Simulation summary

rhombohedral Ra4GdIr3O12 (No. 166) by r2SCAN → calculated Eg (with SOC) 0.08 eV
triclinic AcTcO4F2 (No. 1) by HSE06 → calculated Eg (with SOC) 4.86 eV, calculated lowest direct energy gap with spin–orbit effects 4.90 eV
monoclinic IrBr3Cl (No. 9) by r2SCAN+rVV10 → calculated Eg (with SOC) 0.06 eV
monoclinic vanadium dioxide (No. 12) by GW (G0W0@r2SCAN) → calculated Eg (with SOC) 0.56 eV [measured: VO2 (P21/c): band gap = 0.6 eV]
half-Heusler YNiBi (F-43m) by GW (G0W0@r2SCAN) → calculated Eg (with SOC) 0.39 eV
monoclinic Rb2NpPu2Se6 (No. 12) by r2SCAN+rVV10 → calculated Eg (with SOC) 0.42 eV
orthorhombic iridium tetrafluoride (No. 43) by r2SCAN → calculated Eg (with SOC) 0.33 eV
trigonal RbPbPrBr6 (No. 163) by HSE06 (remark: 4f levels left out) → calculated Eg (with SOC) 4.21 eV, calculated lowest direct energy gap with spin–orbit effects 4.21 eV
orthorhombic Cd2PuO5 (No. 63) by r2SCAN+U → calculated Eg (with SOC) 1.17 eV
trigonal TlPbNdBr6 (No. 163) by HSE06 (remark: 4f levels left out) → calculated Eg (with SOC) 3.59 eV, calculated lowest direct energy gap with spin–orbit effects 3.59 eV
cubic K4CaU3O12 (No. 229) by GW (G0W0@r2SCAN) → calculated Eg (with SOC) 3.39 eV
ZnIrCl6 (C2) by r2SCAN+rVV10 → calculated Eg (with SOC) 0.20 eV
trigonal BaNpNbO6 (No. 163) by r2SCAN → calculated Eg (with SOC) 0.48 eV
monoclinic GaSnIrS2 (No. 8) by HSE06 → calculated Eg (with SOC) 1.36 eV, calculated lowest direct energy gap with spin–orbit effects 1.40 eV
trigonal CsPbDyI6 (No. 149) by HSE06 (remark: 4f levels left out) → calculated Eg (with SOC) 3.16 eV, calculated lowest direct energy gap with spin–orbit effects 3.16 eV
monoclinic Tl3PmBi2S6 (No. 12) by HSE06 (remark: 4f levels left out) → calculated Eg (with SOC) 1.21 eV, calculated lowest direct energy gap with spin–orbit effects 1.59 eV